Computed values

Q: What does RPBE//rev-vdW-DF2 give for the elementary step TiBr2* + H* → TiBr* + HBr* on TiSi(210) with Si termination (b < c < a setting) (remark: the saddle is mainly another motion than the bond's breaking)?
A: The energy barrier measured from the isolated adsorbed reactants is 2.38 eV.

Task: estimate the scalar-relativistic r2SCAN result for an isolated system of one neutral hydrogen atom and one neutral iridium atom (iridium projectile, hydrogen target at rest, energies in the laboratory system, classical scattering by the repulsive branch of the lowest state identified) (remark: not checked against measurements).
Answer: Sn(E = 19169 eV) 233 eV Å², Sn(E = 57507 eV) 353 eV Å², Sn(E = 191691 eV) 459 eV Å² and Sn(E = 575074 eV) 510 eV Å²

Q: What does PBE0-D3(BJ)/SMD//B3LYP-D4 give for the aqueous cleavage of the Si-O bond of Si(CH3)(OCH3)(CH2OC(O)(C(CH3)(=CH2)))-OCH3 by acid hydrolysis with H3O⁺ (3 further explicit waters, etchant at 1 mol/L, associative path) (remark: this method missed its lab check; probably too high, as the hydronium must stay beside the bond)?
A: The ΔG of the reactant complex vs. separated reactants (25 °C) is 12.8 kJ mol⁻¹, the Gibbs free energy of the first transition state (Si-O bond formation and H transfer) relative to the separated reactants at 25 °C is 66.7 kJ mol⁻¹, the relative Gibbs energy of the intermediate adduct (25 °C, separated reactants taken as zero) is 63.8 kJ mol⁻¹, the free-energy change from the separated reactants to the second transition state (Si–O bond scission accompanied by hydrogen transfer) at 25 °C is 66.0 kJ mol⁻¹ and the free energy of the product complex with respect to the isolated reactants at 25 °C is 15.6 kJ mol⁻¹.

Q: What does ωB97M-V with measured sublimation enthalpies and rev-vdW-DF2's formation energy of the solid give for the reaction 31/2 [NiCl2]2(g) + 55/4 SiH4(g) → Ni31Si12(s) + 7/4 SiCl4(g) + 55 HCl(g) (remark: this method missed its lab check)?
A: The ΔH(298 K) of reaction is -46.10 eV.